Calculated properties

At the r²SCAN level, an extra Mn atom in hydrogenated amorphous silicon carbonitride (SiCN:H) with 39% H (charge 0, mean over cells) (remark: not checked against measurements; the glass is a bond-switching model; a lower path may be missing) shows a migration energy barrier to a distance of 10 Å, referenced to the lowest site of 2.75 eV. According to PBEsol on r2SCAN geometries, interstitial Mo in Si-rich a-SiN:H (13 at.% H) (charge 0, mean over cells) (remark: not checked against measurements; the glass is a bond-switching model; a lower path may be missing) has a migration energy barrier to a distance of 10 Å, referenced to the lowest site of 3.22 eV. At the r2SCAN+rVV10 on r2SCAN geometries level, a single Ag impurity in organosilicate low-k glass (SiCOH) with one methyl group for each three Si (charge 0, mean over cells) (remark: not checked against measurements; the glass is a bond-switching model; a lower path may be missing) shows a migration energy barrier to a distance of 10 Å, referenced to the lowest site of 0.42 eV. According to DD-PBE0 on r2SCAN geometries, an extra La atom in amorphous Al3O3N (charge +3, mean over cells) (remark: not checked against measurements; a learned potential made the glass) has a migration energy barrier to a distance of 10 Å, referenced to the lowest site of 4.64 eV.